First-principles data

compound  symmetry  system  method  remark  result  lab value
BiPTe2S4  P1  -  LDA  doubtful  hole conductivity effective mass (directional harmonic mean) 0.857 m_0  -
C3H6N10O3  P1, no. 1  8 GPa  rVV10  -  hole conductivity effective mass (directional harmonic mean) 1.817 m_0  -
N4 P1 Sc1 Zn2  I-4, no. 82  -  GGA-PBEsol  -  hole conductivity effective mass (directional harmonic mean) 1.381 m_0; modulus of rigidity (Hill average) 70.54 GPa; Hill Young's modulus EH 186.6 GPa; elastic tensor component C11 228.7 GPa; elastic tensor component C12 137.9 GPa  -
Al6 Ga1 In1 P8  Cm, no. 8  -  r²SCAN  -  hole conductivity effective mass (directional harmonic mean) 0.399 m_0  -
Sr3TaN3  Cmcm  -  GGA-PBEsol  doubtful  hole conductivity effective mass (directional harmonic mean) 1.319 m_0  -
Au2MgSiSeTe3  P1  -  GGA-PBEsol  -  hole conductivity effective mass (directional harmonic mean) 0.725 m_0  -
NaCl-type SrO  -  under biaxial strain of +3% in the (110) plane, other dimensions fixed  TASK  -  hole conductivity effective mass (directional harmonic mean) 1.018 m_0  -
Zn2SSe  R3m  at 4.5 GPa  PBEsol+D3  -  hole conductivity effective mass (directional harmonic mean) 0.303 m_0  -
C4Cl3CoO4Pb  R3  on the lattice of C4Cl3CoO4Ge  rVV10  doubtful  hole conductivity effective mass (directional harmonic mean) 4.326 m_0  -
Mg2 Si1 Te4  I-42m, no. 121  -  optPBE-vdW  doubtful  hole conductivity effective mass (directional harmonic mean) 0.986 m_0  -
Li2MgCdSb2  P-4m2  -  PBEsol+D3(BJ)  -  hole conductivity effective mass (directional harmonic mean) 0.178 m_0  -
Ba1 Ga2 Hf1 O6  R-3, no. 148  -  rSCAN  -  hole conductivity effective mass (directional harmonic mean) 1.801 m_0  -
Hg2 S6 Sn1 Zn3  P1, no. 1  -  r²SCAN  doubtful  hole conductivity effective mass (directional harmonic mean) 1.432 m_0  -
MgAu2SiS2Se2  C2  -  MS0  doubtful  hole conductivity effective mass (directional harmonic mean) 1.044 m_0  -
In2S2Se  R-3m  -  rMS-RPBEl  -  hole conductivity effective mass (directional harmonic mean) 0.660 m_0  -
I6 Mg1 Na1 Sc1  P312, no. 149  -  MN15-L  -  hole conductivity effective mass (directional harmonic mean) 1.124 m_0  -
Ba3 Ca1 O8 Sn2  P-3m1, no. 164  -  r²SCAN  doubtful: two programs disagree under PBEsol  hole conductivity effective mass (directional harmonic mean) 1.138 m_0  -
PbCdSe2  Pmc21  -  MN15-L  -  hole conductivity effective mass (directional harmonic mean) 0.617 m_0  -
CHI3  P6_3, no. 173  3 GPa  GLLB-SC  -  hole conductivity effective mass (directional harmonic mean) 0.622 m_0  -
ramsdellite TiO2  -  uniaxial [010] strain of -1.5%  GGA-PBEsol  -  hole conductivity effective mass (directional harmonic mean) 1.817 m_0; energy relative to the unstrained structure 2.803 meV atom⁻¹; σ (uniaxial, tension positive) -5.362 GPa  unstrained TiO2 (anatase, I41/amd): hole mass = 0.8 m_e (298 K)
Sr4TiGeO8  Cmmm  -  r²SCAN  doubtful  hole conductivity effective mass (directional harmonic mean) 1.460 m_0  -
Cl5 Sb1  P6_3/mmc, no. 194  -  MS0  doubtful  hole conductivity effective mass (directional harmonic mean) 4.860 m_0  -
C4Cl6  C2/m  -  r2SCAN+D3(BJ)  doubtful  hole conductivity effective mass (directional harmonic mean) 2.181 m_0  -
Li2MgPbS4  I-4  -  mBEEF  -  hole conductivity effective mass (directional harmonic mean) 0.902 m_0  -